RPBE run on substitutional Co on the Al sublattice at the Σ3 (112)[1-10] symmetric tilt boundary in L12 Al3Sc, 0.61 solute atoms per nm² (remark: not checked against measurements) finished: segregation energy from the same sort of site in bulk Al3Sc (negative if bound) (most stable site) = -0.24 eV